Simulation summary

At the PBEsol ΔSCF on r2SCAN+rVV10 geometries level, a surface Hf atom (bonded to 3 O and 4 F, and to Cl of the adsorbate; 1.8 Å below the adsorbate-free surface's top heavy atom) beside intact adsorbed HfCl4 on fluorinated monoclinic HfO2(-111), with 18.3 F per nm² (coverage 0.76 per nm²) (remark: its lab check passed, but had no case like this; the surface is metastable, as it has a lower form; partly dissociated, with a bond stretched by over 18%; its calibration, in a metal, may not carry over; a bond of the surface opens; less sure, as electrons probably drifted into a level that the hole pulls down; less sure for a transition metal in a compound) shows a core-level Hf 4f7/2 binding energy (from the vacuum level of the adsorbate-free surface, calibrated to one measured line) of 24.20 eV.